Computed values

| Formula | Space group | Case | Functional | Remark | Result |
|---|---|---|---|---|---|
| hydroxylated anatase TiO2(001) at a terminal OH coverage of 4.7 nm⁻² | - | N atom (bonded to 2 C, and to Ti of the surface) of intact adsorbed imidazole, coverage 0.78 × 10¹⁴ cm⁻² | r2SCAN+rVV10 | the real surface's full reconstruction is left out | smallest bonded N–C distance 1.33 Å; max. N-C bond distance 1.38 Å; N–Ti bond length to the surface 2.23 Å; height relative to the topmost heavy atom of the surface before adsorption 0.5 Å |
| polar orthorhombic Pca21 phase of ZrO2 codoped with nitrogen on 3.12% and fluorine on 3.12% of the anion sites | - | mechanically free, Zr32O60N2F2 cell, lowest of the unconstrained pathways found for reversing the polarization of 32 formula units | HSE06 on r2SCAN+rVV10 geometries | - | calculated bandgap (at the transition state) 5.2 eV |
| MoS2 | - | recoiling S atom, 2H polytype, bonded to 3 Mo, 150-atom cell at 0 K, at r2SCAN+rVV10's lattice, kicked about 3° off the line of one of its bonds, away from that neighbour, 98° from pointing at a bonded neighbour, 133° from the c axis, on a line that passes 0.2 Å from the S atom 4.8 Å ahead, one trajectory after a recoil of 9.09 eV | r2SCAN molecular dynamics | - | instantaneous KE of the primary recoil (t = 38.71 fs) 1.91 eV; instantaneous KE of the primary recoil (t = 58.43 fs) 0.63 eV; instantaneous KE of the primary recoil (t = 90.28 fs) 0.33 eV; instantaneous KE of the primary recoil (t = 132.75 fs) 0.58 eV; instantaneous KE of the primary recoil (t = 196.45 fs) 0.23 eV; instantaneous KE of the primary recoil (t = 297.31 fs) 0.01 eV |
| normal Si–Si bond plus one extra H atom near the interface of SiO2 with Si0.75Ge0.25(001) pseudomorphically strained to Si | - | 1.6 angstroms inside the Si0.75Ge0.25 from interface 1 | HSE06 | one site in one model; not checked against measurements | binding energy with respect to atomic H (positive = exothermic binding), q = +1 → +1 2.68 eV; hydrogen binding energy referenced to the free atom (Fermi energy at the Si0.75Ge0.25 valence-band maximum, positive if favourable) 1.56 eV; hydrogen binding energy referenced to the isolated atom (Fermi energy at the center of the Si0.75Ge0.25 bandgap, positive if favorable) 1.10 eV |
| silicon dangling bond with three oxygen back bonds near the interface between SiO2 and Si(111) (model 2) | - | 1.2 Å into the amorphous SiO2 from interface 1, total charge 0, reaction: Si• + H2 → Si-H + H | HISS | one path at one site in one model; the same calculation in HSE06 missed its lab check | EIS relative to neutral DB + H2(g) 0.04 eV; transition-state energy relative to the isolated neutral dangling bond and gas-phase H2 0.48 eV; final-state energy relative to the isolated neutral dangling bond and gas-phase H2 0.25 eV; reaction energy from isolated reactants to isolated products 0.23 eV |
| otherwise clean GaP(110) surface | - | reaction H* + H* → H2(g) (recombinative desorption) at two bonded surface atoms (Ga-H and P-H), simulation box cross-sectional area: 1.25 nm2 | r2SCAN+rVV10 | - | ΔE_ZPE for the activation barrier -0.10 eV; zero-point correction to the reaction energy to the separated products -0.14 eV |
| (11-20) facet of α-AlF3 | - | ligand transfer F* + B(CH3)3 → CH3* + BF(CH3)2, which hands CH3 to a top Al atom (originally bonded to 5 F), periodic surface cell, 1.39 nm² in area | rev-vdW-DF2//r2SCAN+rVV10 | r2SCAN+rVV10 missed its lab check on barriers | barrier height measured from the adsorbed state 0.39 eV; transition-state energy vs. reactants at infinite separation -0.12 eV; backward barrier from the adsorbed product state 0.23 eV |
| HfZrO4 | Pc, No. 7 | Hf-site Ta next to Hf-site Sc, polar orthorhombic phase, Hf and Zr in alternate (001) planes, charge -1, spin 1/2, about C1 symmetry, nucleus: O with 1 Ta at 2.05 Å, 2 Zr at 2.10 to 2.20 Å and 1 Sc at 2.39 Å, 2.05 Å from the atom with the most spin | HSE06 | - | ¹⁷O isotropic hyperfine coupling constant 2.74 MHz; anisotropic part b of the ¹⁷O hyperfine interaction (A∥ = a_iso + 2b) -2.60 MHz; CQ(¹⁷O) -1.32 MHz; quadrupolar asymmetry parameter ηQ 0.82; Voronoi spin population of the atom 0.024 electrons |
| InGaZnO4 | P2/m, No. 10 | vacant In site next to Ga-site Sn, with an ordered cation distribution, In sublattice site surrounded by 6 O at 2.19 Å on average, net spin moment 2 μB when the charge is 0 and 1 μB when it is -1 | HISS + one-dimensional multiphonon theory with HSE06 coupling | one charge is never the lowest (negative U); the same atoms are lower as another defect; from an extrapolated curve; such values missed their lab check badly, and real capture can be far faster | σn (direct multiphonon, 300 K, q = 0) 1.4e-18 cm² |
| the reaction CH3CH(CH2)CH3* → CH3C(CH2)CH3* + H* on Al/Cu-terminated θ-CuAl2(101) | - | - | RPBE//rev-vdW-DF2 | - | transition-state energy relative to the adsorbed reactant 1.19 eV |
| ZrB2 | P6/mmm, No. 191 | vacancy-mediated Rh diffusion, at a Zr lattice site with a paired Zr vacancy, rich limits bounded by the pure elements or by spontaneously forming vacancies, no competing compounds included | PBEsol on r2SCAN geometries | the same calculation in r2SCAN missed its lab check; may not be converged with the cell's size; diffusion in real samples may be far faster | activation energy of diffusion with equilibrium vacancies, Zr-rich 10.09 eV; activation energy of diffusion with equilibrium vacancies, B-rich 6.85 eV |
| gaseous SiH(NHMe) | - | name: hydrido(methylamido)silicon | binary-encounter-Bethe (BEB) theory on Hartree-Fock orbitals with an ωB97M-V threshold | this method missed its lab check | peak electron-impact total ionization cross section (TICS) 9.10 Å² |
| amorphous Ta2O5 with a surface OH density of 4.7 nm⁻² | - | O atom (bonded to H and C, and to Ta of the surface) of intact adsorbed MeOH, coverage 0.79 × 10¹⁴ cm⁻² | r2SCAN on r2SCAN+rVV10 geometries | one small patch, and a learned potential made the glass; the surface is metastable, as it has a lower form | ground-state QTAIM charge of O -1.18 e; final-state partial charge on O from Bader analysis, including the charge of the core hole -0.72 e; change in adsorbate Bader electron population from the ground state to the core-hole state (overestimates electron transfer) 0.15 |
| short-circuited TiN(111)/Al0.67Sc0.33N(0001)/TiN(111) capacitor with a wurtzite film and Ti-terminated electrodes | - | 8 cation planes thick, ordered alloy with zigzag chains of the rarer cation, rock-salt TiN strained to fit the film, abrupt single-domain model, with 1 N removed and 1 O added for each outermost cation at its top interface, polarized away from the top interface, planes counted from the interface that the polarization points away from | r2SCAN+rVV10 | not checked against measurements; the electrode is strained by up to 5.6% | Fermi-level density of states of cation layer 7 0.0059 per eV per cation; Fermi-level density of states of cation layer 8 0.021 per eV per cation |
| Rh(CH2CHCH2)3 on NH/Rh(211) at a precoverage of 7.9 NH/nm² | - | slab area 1.78 × 10⁻¹⁴ cm² per cell | rev-vdW-DF2 | this method missed its lab check on clean surfaces; an adsorbed state may be short-lived; it may split as it lands | coverage-induced change in adsorption energy from the clean surface (positive if weaker) 2.59 eV |
| β-phase Si3N4 (0001) surface with areal densities of 6.0 OH/nm² and 6.0 NH/nm² | - | band of the antisymmetric Si-N stretch of NH bonded to two Si (mixed with the Si-O stretch of OH bonded to Si; one mode per cell) at the reacting site before the step O-H* + HfCl4 → O-HfCl3* + HCl, computational cell 1.5 nm² in area | PBEsol | such values missed their lab check in r2SCAN+rVV10 | ν̃_harm 932 cm⁻¹ |